Calculated properties

Crystal & Symmetry & System & Method & Result & observed \\
\hline
CrCuCs$_{2}$S$_{4}$ & Fddd & - & DFT-r2SCAN & reflectance difference between polarizations at 633 nm 11 points; imaginary part of the interband dielectric function averaged over 800–2500 nm 1.2; spectrally averaged (700–1350 nm) volume-normalised absorption of a small nanosphere in water 2.14 μm² per μm³; spectrally averaged (400–700 nm) volume-normalised absorption of a small nanosphere in water 10.1 μm² per μm³ & - \\
InGeSe & R$\bar{3}$m & carriers: electrons & DFT-HSE06 & HSE06 minimum same-k energy spacing from the lowest conduction band to the next near the conduction band minimum (up to 5 eV) 0.87 eV & - \\
Ga$_{16}$Rh$_{7}$Ti$_{6}$ & Fm$\bar{3}$m & - & DFT-r2SCAN & average volume per atom 15.2 Å³/atom & - \\
Ni$_{2}$Co$_{3}$Y & Cmmm & (221) facet & DFT-r2SCAN & surface formation energy 2.02 J/m^2 & - \\
ZnMnSi2O6 & C2/c & - & DFT-HSE06 & theoretical smallest direct gap 3.94 eV & - \\
Ga$_{3}$O$_{3}$N & R$\bar{3}$m & (11$\bar{2}$0) facet & DFT-r2SCAN & surface formation energy 1.77 J/m^2 & - \\
Mn3Fe13 & Amm2 & - & DFT-r2SCAN & average volume per atom 12.1 Å³/atom & - \\
Y$_{2}$SeS$_{2}$ & Immm & - & r2SCAN+rVV10 & phononic thermal conductivity κ$_{ph}$ parallel to the crystallographic a axis at 300 K from the BTE at the r2SCAN level 11.07 W m⁻¹ K⁻¹; BTE-calculated b-direction phonon thermal conductivity κ$_{ph}$ at 300 K in r2SCAN 8.47 W m⁻¹ K⁻¹; κ$_{L}$,c(300 K) from DFT (r2SCAN) + phonon BTE 5.42 W m⁻¹ K⁻¹; mean free path above which phonons carry half of the heat at 300 K (Boltzmann transport, r²SCAN) 30.5 nm; κ$_{L}$ (avg., isotopically pure, 300 K, r2SCAN-BTE) 8.41 W m⁻¹ K⁻¹; r2SCAN BTE 4ph share of heat-carrying phonon scattering at T = 300 K 16.0 % & - \\
YFeAl & P-62m & - & DFT-r2SCAN & maximum on-site magnetic moment 2.57 μB; saturation magnetisation μ_0M_s 0.06 T; abs(P(E$_{F}$)) 12 %; magnetic energy difference ΔE = E$_{other}$ − E$_{FM}$ (lowest-energy other order) -114 meV per magnetic atom & YFeAl (MgZn2 type, P63/mmc): saturation moment per atom 0.033 μB \\
AlMn$_{2}$ & I4/mmm & (103) facet & DFT-r2SCAN & work function Φ 4.51 eV & - \\
Y2FeC2 & Pnma & - & DFT-r2SCAN & formation energy -0.29 eV/atom & - \\
AlSiCN & Pmn2$_{1}$ & temperature: 300, mass of: Si, mass: 73.0 & Boltzmann equation in r2SCAN, with Si's mass set to 73 & r2SCAN Boltzmann-transport lattice thermal conductivity κ$_{lat}$ at 300 K, averaged over x, y and z, with the mass of one element artificially changed 192.71 W m⁻¹ K⁻¹; maximum directional κ$_{L}$ at 300 K from the r2SCAN phonon Boltzmann transport equation with one element's mass modified 234.79 W m⁻¹ K⁻¹; lattice thermal conductivity along the least conductive direction at 300 K (BTE, r2SCAN, one element's atomic mass modified) 160.26 W m⁻¹ K⁻¹; ratio of κ$_{ph}$ along the most conductive direction to that along the least conductive at 300 K with one element assigned a different mass (Boltzmann transport, r²SCAN meta-GGA) 1.47; mean phonon thermal conductivity of the isotopically pure crystal at 300 K from the Boltzmann transport equation in r2SCAN, with the mass of one element altered 211.12 W m⁻¹ K⁻¹; average phonon linewidth-to-frequency ratio at 300 K from the r2SCAN Boltzmann transport equation with the mass of one element modified 0.20 % & - \\